According to r2SCAN meta-GGA, Pd₂Mg₃Sc₃ (P4/mmm) has a net magnetization of 0.0 μ_B/atom.
At the r2SCAN meta-GGA level, CaRh₆GeBi₃ (P6̄m2) shows a net magnetization of 0.0 μ_B/atom.
According to r2SCAN meta-GGA, Hf₅C₄O (C2/m) has a net magnetization of 0.0 μ_B/atom.
At the r2SCAN meta-GGA level, SnBaS₃ (Pnma) shows a net magnetization of 0.0 μ_B/atom.
According to HSE06+D3, CuSbS3 (R-3) has a net magnetization of 0.0 μ_B/atom.
According to r2SCAN meta-GGA, Ag26ZnF27 (Fm-3m) has a net magnetization of 0.0 μ_B/atom.
At the r2SCAN meta-GGA level, SnRhHf (P6̄2m) shows a net magnetization of 0.0 μ_B/atom.
According to r2SCAN+rVV10, MgBa₂Ge₂O₇ (P4̄2₁m) has a net magnetization of 0.0 μ_B/atom.
At the HSE06 hybrid DFT level, ordered Ge₀.₁₂₅Si₀.₈₇₅ (R3m) shows a net magnetization of 0.0 μ_B/atom.
According to HSE06 hybrid DFT, Ba₅Ge₂N₆ (C2/c) has a net magnetization of 0.0 μ_B/atom.
According to DFT (PBEsol), ordered Hf₀.₇₅Zr₀.₂₅C (Pm3̄m) has a net magnetization of 0.0 μ_B/atom.
According to r2SCAN meta-GGA, TbCoC (P42/mmc) (remark: 4f moments left out) has a net magnetization of 0.0 μ_B/atom.
According to r2SCAN meta-GGA, NdLiGeO₄ (Pbcn) (remark: 4f moments left out) has a net magnetization of 0.0 μ_B/atom.
According to r2SCAN+rVV10, FeSr₂SbO₆ (C2/m) has a net magnetization of 0.0 μ_B/atom.
According to r2SCAN meta-GGA, V₅Ge (P4₂/mmc) (remark: the magnetic order is undecided) has a net magnetization of 0.0 μ_B/atom.
At the r2SCAN+rVV10 level, Ga₁₅PtGe₄Sb₈Te₄ (Cm) shows a net magnetization of 0.0 μ_B/atom.
According to r2SCAN+U, Pb5ZrTi4O15 (Cmm2) has a net magnetization of 0.0 μ_B/atom.
At the r2SCAN meta-GGA level, Co4Ir3 (R-3m) shows a net magnetization of 0.0 μ_B/atom.
At the HSE06 hybrid DFT level, CuAu-type In₀.₅Ga₀.₅P shows a net magnetization of 0.0 μ_B/atom.
At the r2SCAN meta-GGA level, AlGa₃Y₃ (C2/m) (remark: the magnetic order is undecided) shows a net magnetization of 0.2 μ_B/atom.
At the r2SCAN meta-GGA level, PbTe₃ (P4/mmm) shows a net magnetization of 0.0 μ_B/atom.
At the r2SCAN meta-GGA level, Pb₁₁Cs₁₂GeBr₂₄Cl₁₂ (P1) shows a net magnetization of 0.0 μ_B/atom.
According to r2SCAN meta-GGA, BaPd5As2 (I4/mmm) has a net magnetization of 0.0 μ_B/atom.
According to r2SCAN+rVV10, BeSiAs₂ (Pna2₁) has a net magnetization of 0.0 μ_B/atom.